DFT results

Formula; Space group; Theory; Electrons per atom (filled shells, Ta 5d); Band centre from the Fermi level (filled shells, Ta 5d) [eV]; Electrons per atom (filled shells, Nb 4d); Band centre from the Fermi level (filled shells, Nb 4d) [eV]; Electrons per atom (filled shells, Pd 4d); Band centre from the Fermi level (filled shells, Pd 4d) [eV]
NbPd8Ta2; C2/m, monoclinic; r2SCAN; 3.7; -3.29; 4.0; -2.92; 9.2; -3.67